Simulation summary

gas-phase reaction [ZnF2]2 → 2 ZnF2 by PBE0-D3(BJ) (remark: not checked against measurements) → dissociation enthalpy (T = 298 K) 119.0 kJ/mol, molar reaction entropy Δ_rS_m at 298 K and 1 bar 130 J/(mol K)
Ge at the Σ3 (111)[1-10] symmetric tilt grain boundary in bcc Mo, substituting on the most open Mo site, one solute atom per 0.69 nm² by r2SCAN meta-GGA (remark: this method missed its lab check) → segregation energy from substitutional solution in bulk molybdenum (negative when the solute is bound) -0.48 eV